a (100)-oriented monoclinic ordered InP₀.₅Sb₀.₅ surface (#5) (17.5 Å thick film) was studied in HSEsol (remark: doubtful: the k-mesh, or the interpolation on it, may be too coarse), where its valence band maximum below the vacuum level equals 5.10 eV.
Within r²SCAN, tetragonal MgW₄Ir₅ (#123) is found to have a formation enthalpy of -0.32 eV atom⁻¹.
Within HSE06, tetragonal Ca₂CuFeO₃Se (#129) (remark: doubtful: it includes the strain energy of another functional's geometry) is found to have a formation enthalpy of -1.99 eV atom⁻¹.
hexagonal SrPd₃Cu₂ (#191) was studied in BEEF-vdW, where its volume per atom equals 18.5 A^3/atom.
rhombohedral Co₂CuSn₄ (#166) was studied in vdW-DF3-opt1, where its density of electronic states g(E) within roughly 0.2 eV on either side of the Fermi level equals 0.551 states/eV per atom.
Within PBEsol, a neutral missing Fe atom (VFe) in tetragonal FePt₃ (#139) (32-atom cell, Fe-rich growth conditions) is found to have a defect formation enthalpy ΔH_f of 1.80 eV.
The (10-11) surface of MnFe6Ge6 (P6/mmm) (3.8 Å film) was studied in r²SCAN (remark: doubtful), where its workfunction equals 4.64 eV.
In experiments on HgSe (F-43m), the band gap is 0.0 eV (zero-gap material). In experiments on HgSe (zinc blende, F-43m), the hole mass is 0.78 m_e (single value). orthorhombic HgSe (#62) was studied in HSE06+D3, where its calculated lowest direct band-gap energy E_dir equals 0.871 eV and its hole conductivity effective mass (directional harmonic mean) equals 0.243 m₀.
Zr at the Hf position (ZrHf) in trigonal Y₂HfN₃ (#164) (sublattice concentration 1/4) was studied in MACE-MPA-0 (machine-learned potential), where its substitutional energy equals 0.22 eV.
A neutral missing Te atom (VTe) in orthorhombic Ba₄BiTeO (#63) (28-atom supercell) was studied in HSE06, where its density of electronic states g(E) within roughly 0.4 eV on either side of the Fermi level equals 0.608 states/eV per atom.
Within HSE06, Pt2Si3 (P63/mmc) is found to have a density of electronic states g(E) within roughly 0.4 eV on either side of the Fermi level of 0.226 states/eV per atom.
a (0001)-oriented rhombohedral TaIr₃ surface (#166) (17.8 Å thick film) was studied in r2SCAN+SOC, where its density of electronic states g(E) within roughly 0.2 eV on either side of the Fermi level equals 0.543 states/eV per atom.
hexagonal Ba₂Mg₆Sn₃ (#189) was studied in r²SCAN, where its volume per atom equals 29.8 A^3/atom.
Within rVV10, a sheet of monoclinic MgMn₂Cl₆ (#12) (number of layers: 1) (remark: not the ground state) is found to have an energy of cleavage of 0.24 J/m2.
a (11-20)-oriented trigonal WMoAl₂N₄ surface (#156) (4.5 Å thick film) was studied in PBEsol, where its electron affinity equals 3.60 eV.
Within N12, N at the O position (NO) (4-fold site) in rhombohedral NaBiZr₂O₆ (#146) (sublattice concentration 1/18) is found to have a substitutional energy of 5.26 eV.
Cd substituting for In in antiperovskite Sc3InN (Pm-3m) (1 in 7) was studied in PBEsol, where its density of electronic states g(E) within roughly 0.4 eV on either side of the Fermi level equals 0.435 states/eV per atom.
Within MACE-MPA-0 (machine-learned potential), monoclinic CaMg₃Ti₄O₁₂ (#6) is found to have a highest Gamma-point phonon wavenumber of the calculated cell of 788.8 cm-1.
Ge at the Sn position (GeSn) (8-fold site) in monoclinic In₅Ga₂Sn₄ (#12) (sublattice concentration 1/12) was studied in MS-B86bl (remark: doubtful: it includes the strain energy of another functional's geometry), where its substitutional energy equals 0.37 eV.
Within PBEsol, a (001)-oriented tetragonal CeTiGe surface (#129) (15.5 Å thick film) is found to have a nearest-neighbor distance averaged over all atoms of 2.780 angstrom, a slab thickness d between the centres of the outermost atoms of 13.05 angstrom and a shortest interatomic distance of 2.677 angstrom.
Cu at the Ni position (CuNi) in orthorhombic MgNiO₂ (#47) (sublattice concentration 1/8) was studied in r2SCAN+rVV10, where its total spin magnetic moment of the cell equals 1 μ_B and its largest single-site spin moment (m_max) equals 1.576 μ_B.
Within revTPSS, tetragonal MgCdSn₈Te₁₀ (#83) (remark: doubtful: it includes the strain energy of another functional's geometry) is found to have a formation energy referenced to the I4/m phases of CdSn₄Te₅ and MgSn₄Te₅ of 0.479 meV/atom.
The (110) surface of TaNbWMo (F-43m) (6.8 Å film) was studied in PBEsol, where its density of electronic states g(E) within roughly 0.2 eV on either side of the Fermi level equals 1.031 states/eV per atom.
As at the Ge position (AsGe) in tetragonal PdNiGe (#129) (sublattice concentration 1/8) was studied in vdW-DF3-opt1, where its substitutional energy equals 0.56 eV.
hexagonal Y₂PtAs₂ (#186) was studied in PBEsol, where its lowest optical phonon frequency at Γ (imaginary shown as negative) equals 50.88 cm-1.
Within MS-PBEl, Mo at the vanadium position (Mo_{V}) in rhombohedral VFe₄AlSi₂ (#166) (sublattice concentration 1/4) (remark: doubtful: the moment doesn't fit the electron count, so bands are partly filled on this k-mesh) is found to have a total spin magnetic moment of the cell of 0.852 μ_B and a largest single-site spin moment (m_max) of 0.238 μ_B.
Within HSE06, cubic TbHg (#221) is found to have a calculated band gap of 0.00 eV.
Within PBEsol, a (100)-oriented tetragonal HfCuSi₂ surface (#129) (3.7 Å thick film) is found to have a density of electronic states g(E) within roughly 0.2 eV on either side of the Fermi level of 0.352 states/eV per atom.
Within r2SCAN+D3(BJ)+SOC, Nb at the Mo position (NbMo) (next to 2 S, 3 Se and 1 Te) in monoclinic Mo₄S₂Se₅Te (#6) (sublattice concentration 1/16) (remark: doubtful: it includes the strain energy of another functional's geometry) is found to have a substitutional energy of -0.74 eV.
Ta substituting for Ge in Ni2Ge (P63/mmc) (16.7% Ta) was studied in MS-PBEl, where its density of electronic states g(E) within roughly 0.4 eV on either side of the Fermi level equals 0.508 states/eV per atom.
Within r2SCAN+D3(BJ), I substituting for Se (site 6 of 6) in W2Se3Te (P1) (1 in 12) is found to have an a of 3.364 angstrom, a lattice parameter b of 5.824 angstrom, a unit-cell edge length c of 13.89 angstrom, a mean dopant-site bond length (CN = 3) of 2.778 angstrom and a volume change per atom of 0.960 %.
Within PBEsol, tetragonal Ti₂Nb₅Mo (#139) is found to have a density of electronic states g(E) within roughly 0.4 eV on either side of the Fermi level of 1.443 states/eV per atom.